First-principles data

crystal; case; theory; remark; result
non-crystalline HfO₂ with 6.7 surface OH groups per square nanometer; "reaction HfCl4 → HfCl3* + Cl* at a full inhibitor layer of 1,3-dimethylimidazol-2-ylidene (bound by IMe + H* → C5H9N2*; 0.8 per nm²), A = 1.19 nm² per cell"; optB88-vdW//r²SCAN+rVV10; "not checked against measurements; in the adsorbed product the ligand only bridges to the surface; one patch of a glass that a learned potential made"; reaction energy from the separated reactants to the adsorbed products -2.76 eV
bare TiN(100); "Mo(CO)6 adsorbed on a full inhibitor layer of 1-octanethiol (bound by OctSH → C8H17S* + ½ H2; 5.6 per nm²), 1.78 nm² cell, gas at 10 Pa"; transition-state theory on rev-vdW-DF2//r²SCAN+rVV10; "not checked against measurements; with estimated vibrations"; lg θeq for molecular adsorption at 250 °C, with no reactions considered -10.9
non-crystalline SiO₂ with 4.1 surface OH groups per square nanometer; "reaction O-[C3H9Si]* + GaCl3 → O-GaCl2* + [C3H9Si]Cl at a full inhibitor layer of (dimethylamino)trimethylsilane (bound by SiMe3(NMe2) + H* → SiC3H9* + C2H7N; 2.8 per nm²), A = 1.45 nm² per cell"; optB88-vdW//r²SCAN+rVV10; "not checked against measurements; one patch of a glass that a learned potential made; the slab has a lower form"; "apparent barrier (transition state vs. separated reactants) 0.81 eV; activation barrier from the adsorbed state 1.55 eV; reaction energy from the separated reactants to the adsorbed products 0.00 eV; ΔEr for non-interacting reactants going to non-interacting products 0.20 eV"
bare Ru(0001) surface; "reaction HfCl4 → HfCl3* + Cl* at a full inhibitor layer of (dimethylamino)dimethyl(octyl)silane (bound by SiMe2(nOct)(NMe2) → SiC12H28N* + ½ H2; 1.9 per nm²), less one molecule per cell,, A = 1.57 nm² per cell"; r²SCAN+rVV10; "not checked against measurements; the inhibitors move aside, over an unknown barrier; the reference layer relaxed to a lower form; the top may be a constrained point on the way into the layer"; "apparent barrier (transition state vs. separated reactants) -0.72 eV; inhibitor-induced shift in transition-state energy (inhibited minus uninhibited surface, each at its best site) 2.10 eV"